Calculated properties

According to DD-RSH-CAM, substitutional carbon on the boron site in Al7BN8 (space group #8) (an ordered alloy) (remark: a charge may not be stable; the carriers may be the host's own; this method missed its lab check) has a lower limit of the stable charge states of -3 e.
According to optB86b-vdW, a stack of 6 WSe2 monolayers in AbA BcB CaC BcB CaC AbA order (sites lettered from the bottom, anions in capitals) (remark: not checked against measurements; sensitive to the choice of valence shells) has a Δz between the facing atomic planes of layers 1 and 2 (bottom layer = 1) of 3.197 Å, a Δz between the facing atomic planes of layers 2 and 3 (bottom layer = 1) of 3.197 Å, a Δz between the facing atomic planes of layers 3 and 4 (bottom layer = 1) of 3.198 Å, a Δz between the facing atomic planes of layers 4 and 5 (bottom layer = 1) of 3.198 Å and a Δz between the facing atomic planes of layers 5 and 6 (bottom layer = 1) of 3.198 Å.
According to r2SCAN+rVV10, EtOH adsorbed on hydroxylated MgO(111), with 13.1 bridging OH per nm² (coverage 1.09 per nm², intact) has a slab deformation energy of 0.20 eV, an adsorbate strain energy (distortion/interaction analysis) of 0.03 eV, an interaction energy of adsorbate and substrate frozen in their adsorbed geometries of -0.88 eV and a non-local van der Waals contribution to the adsorption energy of -0.19 eV.
At the r2SCAN+rVV10 level, a free-standing (101) slab of polar orthorhombic (Pca21) Hf0.5Zr0.5O2 with 8 cation layers (polar axis c, Hf and Zr in alternate planes, with 1 HF taken up on each face per 37 Å² cell) (remark: not checked against measurements; includes the effect of the field from its faces' net charge; it may have no barrier to the lower form; only metastable) shows an excess normal force per unit width per face along the 5.04 Å cell edge (positive in tension) of -2.99 N/m, an excess stress per surface transverse to the 5.04 Å cell edge (positive values tensile) of 1.12 N/m and an abs. excess shear stress (per face, along the 5.04 Å cell axis) of 0.40 N/m.